Simulation summary

orthorhombic HfO$_2$ (space group Pca2$_1$), Ti substituting for Hf / DD-RSH-CAM / shortest Ti–O separation, defect charge +2 1.85 Å / Ti off-site displacement, q = +2 0.37 Å / shortest Ti–O separation, defect charge 0 1.85 Å / Ti off-site displacement, q = 0 0.10 Å / shortest Ti–O separation, defect charge -1 2.01 Å / Ti off-site displacement, q = -1 0.07 Å
monoclinic ordered Hf$_{0.5}$Zr$_{0.5}$O$_2$ (space group P2$_1$), interstitial Ti atom, ordered phase of the alloy / r2SCAN (remark: this charge state isn't settled) / shortest Ti–O separation, defect charge +4 1.90 Å / shortest Ti–O separation, defect charge +3 1.92 Å / shortest Ti–O separation, defect charge +2 1.94 Å / shortest Ti–O separation, defect charge +1 1.95 Å / shortest Ti–O separation, defect charge 0 2.03 Å